Q: What does hybrid DFT (HSE06) give for wollastonite-1A (CaSiO3)?
A: The calculated Eg is 6.66 eV.